Task: estimate the LDA result for Ba2PtCu (space group R3m, no. 160) (-1.5% (0001) biaxial strain).
Answer: mean density of states in a window of roughly ±0.2 eV centred on EF 0.977 states/eV per atom, mean carrier speed at the Fermi energy 2.759 10⁵ m/s, E_strain 4.000 meV atom⁻¹ and mean in-plane stress (negative in compression) -1.264 GPa

Q: What does PBEsol+SOC give for BaYCo2O5 (space group P4/mmm, no. 123) (FM spin arrangement)?
A: The mean density of states in a window of roughly ±0.2 eV centred on EF is 0.867 states/eV per atom, the maximum local spin moment is 1.783 Bohr magnetons and the maximum absolute site-resolved orbital moment m_orb is 0.106 Bohr magnetons.